Calculated properties

crystal, system, method, remark, ⁶⁹Ga A-tensor eigenvalue of least magnitude [MHz], intermediate-magnitude principal value of the ⁶⁹Ga hyperfine tensor [MHz], ⁶⁹Ga principal hyperfine coupling constant (largest in magnitude) [MHz]
GaN, "iron interstitial, charge +2, spin 2, about Cs symmetry, nucleus: Ga with 4 N at 1.93 to 1.99 Å, 3.91 Å from the atom with the most spin", HSE06 hybrid DFT, the isotropic part lacks core polarization, 16.9, 16.9, 22.0